Q: What does DFT-PBEsol give for Pt2VNiGe2 [P-4m2]?
A: The mean density of states in a window of roughly ±0.2 eV centred on E_F is 0.982 states/eV per atom, the spin polarization ratio near the Fermi energy is 18.58 % and the maximum spin magnetic moment on a single atom is 1.122 Bohr magnetons.

Task: estimate the optPBE-vdW result for Mo2W [P-1] (at 10 GPa).
Answer: mean density of states in a window of roughly ±0.2 eV centred on E_F 0.588 states/eV per atom

Q: What does SCAN+rVV10 give for molybdenum diarsenide [C2/m]?
A: The mean density of states in a window of roughly ±0.2 eV centred on E_F is 0.318 states/eV per atom.

Q: What does DFT-HSE06 give for CuMo2Ti [P4mm]?
A: The mean density of states in a window of roughly ±0.2 eV centred on E_F is 0.658 states/eV per atom.

Task: estimate the optB88-vdW result for Pd3CoMn2 [Cmmm].
Answer: mean density of states in a window of roughly ±0.2 eV centred on E_F 0.840 states/eV per atom, spin polarization ratio near the Fermi energy -50.10 % and maximum spin magnetic moment on a single atom 3.784 Bohr magnetons

Q: What does BEEF-vdW give for Al3Ni3PtCo [Amm2]?
A: The mean density of states in a window of roughly ±0.2 eV centred on E_F is 0.617 states/eV per atom.

Task: estimate the MS-B86bl result for Pt3Mo [Pmmm].
Answer: mean density of states in a window of roughly ±0.2 eV centred on E_F 0.661 states/eV per atom, average band velocity magnitude at E_F 5.699 10⁵ m/s and E − E(Pmmn) 32.60 meV/atom

Q: What does DFT-PBEsol give for In2Ta3Zr3 [I4mm]?
A: The mean density of states in a window of roughly ±0.2 eV centred on E_F is 0.781 states/eV per atom, the polycrystalline shear modulus in the Voigt-Reuss-Hill approximation is 54.14 GPa, the Young's modulus E in the Hill approximation is 142.5 GPa, the C11 is 228.8 GPa, the C12 is 74.57 GPa and the C13 is 104.2 GPa.

Q: What does SCAN give for Pb2Ca [R-3m]?
A: The mean density of states in a window of roughly ±0.2 eV centred on E_F is 0.188 states/eV per atom and the average band velocity magnitude at E_F is 4.984 10⁵ m/s.

Q: What does BEEF-vdW give for AlRh2Ta [P4/mmm] (-2% uniaxial strain along [110])?
A: The mean density of states in a window of roughly ±0.2 eV centred on E_F is 0.522 states/eV per atom, the average band velocity magnitude at E_F is 5.756 10⁵ m/s, the E_strain is 4.144 meV/atom and the applied uniaxial stress (σ > 0 for tension) is -4.343 GPa.

Q: What does DFT-r2SCAN give for CuZn3S4 [P-43m]?
A: The mean density of states in a window of roughly ±0.2 eV centred on E_F is 0.618 states/eV per atom.

Task: estimate the DFT-HSE06 result for GaAu3Te4 [I-42m].
Answer: mean density of states in a window of roughly ±0.2 eV centred on E_F 0.489 states/eV per atom